Q: What does DFT-PBE give for RuLaP in P4/nmm, #129?
A: The energy of formation is -1.02 eV per atom.

Q: What does DFT-PBE give for H₃OYF₄ in Cc, #9?
A: The energy of formation is -2.49 eV per atom.